Q: What does HSE06 on r²SCAN geometries give for an O atom (neighbours Ga at 1.82 Å (which has 4 O), Zn at 1.97 Å (3 O), Zn at 2.02 Å (5 O); 2.73 Å from the defect) at an O vacancy holding one H (charge +1; as H on metal; the missing O was bonded to 1 In, 1 Ga and 1 Zn; nearest metals In at 1.7 Å, Ga at 2.1 Å, Zn at 2.2 Å, Zn at 2.8 Å and Ga at 3.0 Å) in a-InGaZnO4 obtained at a quenching rate of 3 K ps⁻¹ (remark: such values missed their lab check; a learned potential made the glass)?
A: The NQCC C_Q for ¹⁷O is 3.66 MHz and the asymmetry parameter η of the electric field gradient tensor is 0.19.